At the LDA level, Zr3Hf2TiPd6 (Cmmm, No. 65) shows a density of electronic states g(E) within roughly 0.4 eV on either side of the Fermi level of 0.999 states/eV per atom. At the PBEsol level, the Ru_{Co} defect in La6IrCo (R-3, No. 148) (1 in 4) shows a density of electronic states g(E) within roughly 0.4 eV on either side of the Fermi level of 1.114 states/eV per atom. At the HISS level, a neutral Sn vacancy (6-fold site) in Pd2AuSn4 (R-3m) (28-atom cell) shows a density of electronic states g(E) within roughly 0.4 eV on either side of the Fermi level of 0.303 states/eV per atom. At the LDA level, the neutral Vac_{Pt} defect in HfPtGa6 (R-3m, No. 166) (32-atom cell) shows a density of electronic states g(E) within roughly 0.4 eV on either side of the Fermi level of 0.351 states/eV per atom. At the PBEsol level, the neutral Vac_{Si} defect in ordered PtNiGe0.5Si0.5 (P4mm, No. 99) (24-atom cell) shows a density of electronic states g(E) within roughly 0.4 eV on either side of the Fermi level of 0.479 states/eV per atom. According to r2SCAN, ScPd2Cu (P4/mmm, No. 123) has a density of electronic states g(E) within roughly 0.4 eV on either side of the Fermi level of 0.361 states/eV per atom. According to r2SCAN, a neutral Pd vacancy (4-fold site) in Pd2P (P31m) (27-atom cell) has a density of electronic states g(E) within roughly 0.4 eV on either side of the Fermi level of 0.501 states/eV per atom. According to LDA, CaYAgIn (F-43m, No. 216) has a density of electronic states g(E) within roughly 0.4 eV on either side of the Fermi level of 0.573 states/eV per atom. According to r2SCAN+SOC, the W_{Ta} defect in TaFeSi (Pnma, No. 62) (1 in 8) has a density of electronic states g(E) within roughly 0.4 eV on either side of the Fermi level of 0.627 states/eV per atom. According to WC, ZrTa3C4 (I4/mmm, No. 139) has a density of electronic states g(E) within roughly 0.4 eV on either side of the Fermi level of 0.299 states/eV per atom. At the PBEsol level, Ti4In9Hg (Pm, No. 6) (far pair) (remark: doubtful: the average over energy may be far from the value at the Fermi level itself, and can even change the other way) shows a density of electronic states g(E) within roughly 0.4 eV on either side of the Fermi level of 0.716 states/eV per atom. At the GAM level, the neutral Vac_{In} defect (site 4 of 4) in In9SnBi2 (P4/mmm, No. 123) (24-atom cell) shows a density of electronic states g(E) within roughly 0.4 eV on either side of the Fermi level of 0.517 states/eV per atom. At the PBEsol level, the P_{As} defect (5-fold site) in La2Pd4GeAs3 (C222, No. 21) (1 in 9) shows a density of electronic states g(E) within roughly 0.4 eV on either side of the Fermi level of 0.425 states/eV per atom. According to HLE17, the neutral C_{i} defect in NbMo8 (I4/mmm, No. 139) (27-atom cell) has a density of electronic states g(E) within roughly 0.4 eV on either side of the Fermi level of 0.762 states/eV per atom. According to optPBE-vdW, the S_{N} defect (site 1 of 2) in Zr4AlN3 (P6_3/mmc, No. 194) (1 in 18) has a density of electronic states g(E) within roughly 0.4 eV on either side of the Fermi level of 0.304 states/eV per atom. According to HSE12s, a neutral C interstitial in Ca2AgAl7 (P4mm) (40-atom cell) has a density of electronic states g(E) within roughly 0.4 eV on either side of the Fermi level of 0.269 states/eV per atom. According to PBEsol, the neutral Vac_{Ir} defect in Mg2IrAl3 (R-3m, No. 166) (24-atom cell) has a density of electronic states g(E) within roughly 0.4 eV on either side of the Fermi level of 0.346 states/eV per atom. According to r2SCAN+D3(BJ), the neutral Vac_{Pd} defect in MgPd2Au5 (Pbam, No. 55) (32-atom cell) has a density of electronic states g(E) within roughly 0.4 eV on either side of the Fermi level of 0.274 states/eV per atom. At the r2SCAN+D3(BJ) level, the Sb_{Te} defect in ZrNbSe2Te2 (P2/m, No. 10) (1 in 8) shows a density of electronic states g(E) within roughly 0.4 eV on either side of the Fermi level of 0.496 states/eV per atom. At the HSE06 level, La substituting for Y in YZn2Ga2 (I4/mmm) (11.1% La) (remark: doubtful: differences from other cells or methods may come from unequal k-meshes, smearings or other settings) shows a density of electronic states g(E) within roughly 0.4 eV on either side of the Fermi level of 0.227 states/eV per atom. At the r2SCAN+D3(BJ)-ATM+SOC level, the Nb_{Ta} defect (site 2 of 2) in HfTi2TaN4 (P3m1, No. 156) (16.7% Nb) shows a density of electronic states g(E) within roughly 0.4 eV on either side of the Fermi level of 0.365 states/eV per atom. According to HSE06, Ca5Sn2Sb (I4/mcm, No. 140) has a density of electronic states g(E) within roughly 0.4 eV on either side of the Fermi level of 0.245 states/eV per atom. At the r2SCAN level, the Co_{Ni} defect (site 1 of 2) in FePdNi6 (P-6m2, No. 187) (1 in 18) shows a density of electronic states g(E) within roughly 0.4 eV on either side of the Fermi level of 0.978 states/eV per atom, a spin polarization near EF of -70.02 %, a total magnetization of the cell of 24.54 μB and a max. atomic spin moment ms of 3.234 μB. According to r2SCAN+SOC, the neutral Vac_{Ba} defect in BaPd2Ag4 (I4/mmm, No. 139) (28-atom cell) has a density of electronic states g(E) within roughly 0.4 eV on either side of the Fermi level of 0.354 states/eV per atom. According to PBEsol, W substituting for Ta in TaNbAl2 (P4/mmm) (1 in 8) has a density of electronic states g(E) within roughly 0.4 eV on either side of the Fermi level of 0.499 states/eV per atom. At the HSE06 level, the La_{Y} defect (14-fold site) in Y6AuAg5 (P2/m, No. 10) (1 in 12) shows a density of electronic states g(E) within roughly 0.4 eV on either side of the Fermi level of 0.564 states/eV per atom. According to LDA, a neutral Ga-on-Mg antisite in Mg3Y3PdGa2 (P31m) (27-atom cell) has a density of electronic states g(E) within roughly 0.4 eV on either side of the Fermi level of 0.657 states/eV per atom. At the PBEsol level, the neutral Vac_{Co} defect in Fe2CoSnN (P4/mmm, No. 123) (30-atom cell) shows a density of electronic states g(E) within roughly 0.4 eV on either side of the Fermi level of 0.955 states/eV per atom, a spin polarization near EF of -15.43 %, a total magnetization of the cell of 18.26 μB and a max. atomic spin moment ms of 1.504 μB. At the vdW-DF3-opt2 level, Sr5BiAs2 (Fmmm) shows a density of electronic states g(E) within roughly 0.4 eV on either side of the Fermi level of 0.306 states/eV per atom. At the r2SCAN+D3(BJ) level, Cd substituting for Mg in Mg2Sc2Ag3Zn (P-4m2) (12.5% Cd) shows a density of electronic states g(E) within roughly 0.4 eV on either side of the Fermi level of 0.530 states/eV per atom. At the r2SCAN+SOC level, La2Pd5P2 (P4/mmm, No. 123) shows a density of electronic states g(E) within roughly 0.4 eV on either side of the Fermi level of 0.284 states/eV per atom. According to PBEsol, Cd substituting for In (site 2 of 2) in InGaSb2 (R3m) (1 in 8) has a density of electronic states g(E) within roughly 0.4 eV on either side of the Fermi level of 0.153 states/eV per atom.